Simulation summary

compound	space group	system	method	remark	result
BaCu2Si	C2/m	-	PBEsol	-	electronic DOS in a window of about ±0.4 eV centered on the Fermi energy 0.439 states/eV per atom
MoRu4Al3(100)	I4/mmm	thickness t = 4.2 Å	r2SCAN	-	average nearest-neighbor distance 2.511 Å; film thickness (nucleus to nucleus) 2.530 Å; min. internuclear distance 2.437 Å
ScCo4Sb2(100)	P42/mnm	thickness t = 10.9 Å	HSEsol	doubtful: it includes the strain energy of another functional's geometry	surface energy 1.17 J m⁻²
Tl2TaNbO2Br8	P1	-	MACE-MPA-0 (machine-learned potential)	doubtful: it includes the strain energy of another functional's geometry	energy of mixing ΔE_mix (reference states: TlNbOBr4 and TlTaOBr4, both in space group C2) 0.969 meV atom⁻¹
ordered Cd0.6Zn0.4Te	Cm	-	PET-MAD-S 1.6 (machine-learned potential)	-	Debye characteristic temperature from elastic data 178.2 K
Li3CoO	R-3m	-	r2SCAN	-	magnetization M 0.40 μB/atom
BeCd4Te5	I-4	substitutional Zn on the Cd site, 1 out of 12	PBEsol	-	substitution energy E_sub 0.00 eV
vanadium diselenide (VSe2)	Cmce	-	rVV10	-	volume per atom 21.0 Å3/atom
Mo2IrCo	P4/mmm	substitutional Mn on the Co site, 1 out of 8	BEEF-vdW	doubtful: it includes the strain energy of another functional's geometry	substitution energy E_sub 0.19 eV
PtNi6Ge	P-6m2	neutral Ni vacancy (site 1 of 2), 24-atom cell	optPBE-vdW	-	electronic DOS in a window of about ±0.4 eV centered on the Fermi energy 1.464 states/eV per atom; spin polarization near E_F -18.66 %; total spin magnetic moment of the cell 4.321 μB; maximum spin magnetic moment on a single atom 0.277 μB
AuAgIn4	P4/mmm	substitutional Pt on the Ag site, 1 out of 4	r2SCAN	-	substitution energy E_sub -1.63 eV
SrLaIn(10-10)	P63/mmc	thickness t = 9.7 Å	PBEsol	-	electron work function 3.25 eV
K3AgF4	P63/mmc	-	PET-MAD-S 1.6 (machine-learned potential)	-	formation energy per atom -2.46 eV/atom
WAl12	Im-3	-	AM05	-	electronic DOS in a window of about ±0.4 eV centered on the Fermi energy 0.333 states/eV per atom
SrZnAsF(100)	P4/nmm	thickness t = 4.1 Å	r2SCAN	-	surface energy 0.69 J m⁻²
Y5RhPd4(101)	P4/mmm	thickness t = 6.8 Å	r²SCAN+rVV10	-	electronic DOS in a window of about ±0.2 eV centered on the Fermi energy 0.627 states/eV per atom